Calculated properties

BiZrNbO6 (space group P-31c)
functional: r²SCAN + spin-orbit coupling
r2SCAN gap with the coupling: 2.00 eV

VO2F (space group P31)
functional: r2SCAN
hole mass (in the ab plane): 4.0 m_e
hole mass (along c): 24 m_e

ordered Hf0.75Zr0.25C (space group Pm-3m)
functional: r2SCAN
shear modulus: 189 GPa
Young's modulus: 449 GPa
Poisson ratio: 0.19
density: 11.1 g/cm³
hydrostatic bulk modulus: 242 GPa
universal anisotropy index: 0.01

K2BaNpSe4 (space group P2/m)
functional: r²SCAN+rVV10
mean Bader basin volume (K): 22.5 Å³
mean Bader basin volume (Ba): 27.4 Å³
mean Bader basin volume (Np): 21.3 Å³
mean Bader basin volume (Se): 41.4 Å³